DFT results

Within PBEsol on HSE06 geometries, $\mathrm{Al_{Hf}}$–$\mathrm{Ga_{Hf}}$ in HZO (HfZrO$_{4}$) [Pc, #7] (polar orthorhombic phase, Hf and Zr in alternate (001) planes, charge -1, spin 1/2, about C1 symmetry, nucleus: O with 1 Al at 1.85 Å and 1 Zr at 2.22 Å, with the most spin) (remark: this charge is never the stable one) is found to have an isotropic ¹⁷O hyperfine constant A$_{iso}$ of -28.7 MHz, an anisotropic ¹⁷O hyperfine coupling constant b (A∥ = a + 2b) of -92.2 MHz, a ¹⁷O C$_{Q}$ of -9.30 MHz and a net spin within the atom's Voronoi cell of 0.605 electrons.
Within r2SCAN+rVV10, the etch step (*N)(*O)2Si(OH) + H2O(g) + H2O(g) → (*O)2Si(OH)2 + *NH + H2O(g) (H2O breaking the Si-N back bond, with a second H2O as the proton's relay) on amorphous Si$_{2}$N$_{2}$O surface with 1.7 NH$_{2}$/nm², 3.4 OH/nm² and 3.4 NH/nm² (at the silicon atom originally bound to oxygen at 1.62, 1.63 and 1.63 Å and to nitrogen at 1.71 Å, with the 1.71 Å bond being cleaved, 1.18 nm² slab model) (remark: one patch of a glass that a learned potential made; one site of one small amorphous model; the surface is metastable, as it has a lower form) is found to have a pre-reaction highest occupied energy level of the slab with respect to vacuum of -5.75 eV, a pre-reaction lowest unoccupied energy level of the slab with respect to vacuum of -1.30 eV, a change in outward dipole moment per cell from the initial surface to the transition state of 0.17 e Å and a TS Hirshfeld charge (reacting N atom) of -0.33 e.
A Ga atom (neighbours O at 1.80, 1.84, 1.85 and 1.94 Å; nearest metal Ga at 2.96 Å; 2.4 Å from the defect) at interstitial H (charge +1; as a hydroxyl; nearest metals Ga at 2.3 Å, Ga at 2.4 Å, Ga at 2.4 Å, Ga at 2.5 Å and Ga at 2.9 Å) in amorphous Ga2O3 was studied in HSE06 on r2SCAN geometries (remark: such values missed their lab check; a learned potential made the glass), where its ⁷¹Ga C_Q equals 30.9 MHz and its EFG asymmetry parameter η equals 0.38.
Within r2SCAN+rVV10 on r2SCAN geometries, one extra Mn atom in porous carbon-doped silicon oxide (SiCOH) with two methyl groups for each three Si (E$_{F}$ − E$_{VBM}$ = E$_{g}$/2) (remark: not checked against measurements; the glass is a bond-switching model; a higher charge may be more stable; no lower charge was tried) is found to have a q of the most stable charge state of 1 e.
Within LAK on r2SCAN geometries, an In atom (bonded to 6 O at 2.09 to 2.46 Å) in amorphous In$_{2}$O$_{3}$ (defect-free, melt-quenched sample 7) (remark: such values missed their lab check, which had only other elements; a learned potential made the glass) is found to have an indium-115 quadrupolar coupling C_Q of -98 MHz.
Within DFT-r2SCAN, $\mathrm{Re_{Li}}$ in ferroelectric lithium tantalate [R3c, #161] (remark: this charge state isn't settled) is found to have a nearest-neighbour Re–O distance, charge state +3 of 2.03 Å, a rhenium displacement from the lattice site in the +3 charge state of 0.20 Å, a nearest-neighbour Re–O distance, charge state +2 of 2.07 Å, a rhenium displacement from the lattice site in the +2 charge state of 0.38 Å, a nearest-neighbour Re–O distance, charge state 0 of 2.14 Å and a rhenium displacement from the lattice site in the 0 charge state of 0.47 Å.
An O atom (bonded to 3 In and 1 Zn; 3.59 Å from the defect) at an O vacancy (charge +2; the missing O was bonded to 4 In; nearest metals In at 2.4 Å, In at 2.4 Å, In at 2.7 Å, In at 2.9 Å and Zn at 3.6 Å) in amorphous oxide of In and Zn in the atomic ratio 2:1 was studied in DFT-r2SCAN (remark: such values missed their lab check; a learned potential made the glass), where its C_Q(¹⁷O) equals 1.69 MHz and its EFG asymmetry parameter η equals 0.89.
N on Si's site with added H near the interface of Si4O5N2 on Si(001) (7.3 Å into the Si from interface 1) was studied in DFT-HSE06 (remark: one site in one model; not checked against measurements), where its binding energy with respect to atomic H (positive = exothermic binding), q = +1 → +1 equals 2.44 eV.
a 6-atom Ti cluster on bare cubic TaN(100), distorted (lowest form found, unreacted with the surface) was studied in DFT-PBEsol (remark: the same calculation in r2SCAN+rVV10 missed its lab check; the intact adatom is only metastable; a larger cell may hold a lower, longer shape; rests on an intact structure that is metastable against reacting with the surface; a soft, vacancy-free slab, unlike the real crystal), where its cluster binding energy per atom vs. separated adatoms on the surface (positive = bound) equals 1.23 eV and its ΔE for detaching one adatom to infinite separation on the surface equals 1.81 eV.
Within LAK on r2SCAN geometries, an In atom (with a share of the trapped electrons; neighbours O at 2.17, 2.19, 2.24 and 2.30 Å; nearest metal In at 2.86 Å; 5.88 Å from the defect) at interstitial H (charge -1; as a hydroxyl; nearest metals In at 2.6 Å, In at 2.6 Å, In at 2.8 Å, In at 2.9 Å and In at 3.3 Å) in amorphous oxide of In and Ga in the atomic ratio 2:1 (remark: such values missed their lab check, which had only other elements; a learned potential made the glass; metals trap two of the electrons, and in HSE06 such forms are almost never as stable as charge +1; the sign means little, as η is near 1) is found to have an indium-115 quadrupolar coupling C_Q of -240 MHz and an EFG asymmetry parameter η of 0.85.
Within RPBE+D4, Ag at the coincidence interface of Cu(111) with two sheets of 2H-MoS2 (A = 1.04 nm² per solute, coincidence lattice of 19:12 surface meshes, azimuthal rotation 6.6°, MoS$_{2}$ strained by -0.2% and -0.2%) (remark: the same calculation in r2SCAN missed its lab check; an idealized interface, with no sites tried inside the MoS2; includes a transfer of charge that parted faces wouldn't have) is found to have a Rice-Wang change in work of separation per solute atom, solute on the MoS$_{2}$ fracture surface (negative if embrittling) of 1.73 eV.
the reaction Ni(EtCp)2* → Ni(cyclo[C(CHCH3)CHCHCHCH])(EtCp)* + H* on Al-terminated Ni2Al3(10-11) was studied in optB88-vdW//rev-vdW-DF2 (remark: the same calculation in rev-vdW-DF2 missed its lab check), where its activation barrier relative to the adsorbed reactant equals 1.08 eV and its TS energy vs. gas-phase reactant equals -1.11 eV.
Within RPBE//rev-vdW-DF2, the reaction RuCl2(CO)3* → RuCl(CO)3* + Cl* on Ru(0001) precovered with 3.9 Cl per nm² (1.02 nm² cell) (remark: the layer rearranges into a higher form than its reference, and a lower one may exist) is found to have an activation barrier relative to the adsorbed reactant of 0.30 eV.
Within DFT-r2SCAN, $\mathrm{He_{i}}$ in tantalum (Ta) [P4$_{2}$/mnm, #136] (at 1 bar He, assuming no compound formation) (remark: not checked against measurements) is found to have a log₁₀ solubility of He (He/host atomic ratio) at 100 °C of -49.6, a log₁₀ solubility of He (He/host atomic ratio) at 400 °C of -30.3 and a log₁₀ solubility of He (He/host atomic ratio) at 800 °C of -21.4.
tetragonal P42/nmc HfO$_{2}$ with Ba and W substituting 3.12% and 3.12% of the cations, respectively (zero external stress, random alloy modelled by one Hf$_{30}$BaWO$_{64}$ SQS) was studied in r2SCAN+rVV10 (remark: the tetragonal cell is distorted, and is tetragonal only on average), where its ECN of Ba equals 7.9, its average bond length of Ba equals 2.529 Å, its ECN of Hf equals 6.5, its average bond length of Hf equals 2.132 Å, its ECN of W equals 4.9 and its average bond length of W equals 1.874 Å.
Within DFT-r2SCAN, an O atom (bonded to 1 In and 2 Ga; 2.95 Å from the defect) at an O vacancy (charge +2; the missing O was bonded to 2 In and 1 Ga; nearest metals Ga at 2.3 Å, In at 2.5 Å, Zn at 2.6 Å, In at 2.9 Å and Zn at 3.2 Å) in a-InGaZnO$_{4}$ obtained at a quenching rate of 3 K ps⁻¹ (remark: not checked against measurements; a learned potential made the glass; includes a lasting rearrangement of the glass; without the cell's charged background, about 0.2 eV higher per unit of positive charge; with the core hole its sign may differ) is found to have an initial-state O 1s core-level binding energy shift relative to the O average in the defect-free film of 0.56 eV and a change in the atom's initial-state O 1s binding energy on introducing the defect of 0.28 eV.